DFT results

We ran rev-vdW-DF2 on CH3C(CH)C(CH2)CH3* → CH3C(CH)C(CH)CH3* + H* on Ru(10-11) (remark: not checked against measurements) and found that its energy change of the surface reaction, each species adsorbed on its own is -0.57 eV. When the step from cyclo[CCCH(O)CHCHCH]* and O* (initial state) to cyclo[CCCCH(O)CHCH]* and OH* (final state) on the Mo(321) facet is calculated with rev-vdW-DF2 (remark: not checked against measurements), the energy change of the surface reaction, each species adsorbed on its own is 0.78 eV.